Computed values

r2SCAN predicts that hexagonal Y2C (yttrium hypocarbide) (space group P63/mmc) has a mass density of 4.514 g/cm3, a nearest-neighbor distance averaged over all atoms of 2.475 Å, a cell length a of 3.591 Å, a unit-cell parameter c of 12.51 Å and a shortest interatomic distance involving Y of 2.475 Å.